Simulation summary

V5Mo2 (100) surface [#12], 4.5 Å thin film by DFT-r2SCAN → surface energy 3.08 J/m^2
TiSiSb (100) surface [#129], 10.8 Å thin film by DFT-HSE06 (remark: doubtful: it includes the strain energy of another functional's geometry) → surface energy 1.52 J/m^2
Ru2RhCoAl4 (11-20) surface [#160], 10.4 Å thin film by DFT-HSE06 (remark: doubtful: it includes the strain energy of another functional's geometry) → surface energy 2.55 J/m^2
SrAl (11-20) surface [#166], 11.2 Å thin film by HSE03 (remark: doubtful: it includes the strain energy of another functional's geometry) → surface energy 0.71 J/m^2
RbTl2F7 (100) surface [#65], 13.8 Å thin film by DFT-HSE06 → surface energy 0.22 J/m^2
PtAuAg2 [C2/m], (010) surface, 8.5 Å film by DFT-r2SCAN → surface energy 1.29 J/m^2
MgBeSe2 (010) surface [#8], 5.8 Å thin film by r2SCAN+D3(BJ)-ATM → surface energy 0.61 J/m^2
MnAu5Cu6 (001) surface [#71], 17.8 Å thin film by DFT-PBEsol → surface energy 1.41 J/m^2
TiW2Mn (110) surface [#216], 4.3 Å thin film by DFT-r2SCAN → surface energy 2.91 J/m^2
LaIrIn2 (010) surface [#63], 10.2 Å thin film by BEEF-vdW (remark: doubtful: it includes the strain energy of another functional's geometry) → surface energy 0.82 J/m^2
MgTi5 (11-20) surface [#187], 8.8 Å thin film by HISS (remark: doubtful: it includes the strain energy of another functional's geometry) → surface energy 1.81 J/m^2
CaYCuTe3 [P21/m], (010) surface, 6.3 Å film by DFT-r2SCAN → surface energy 0.73 J/m^2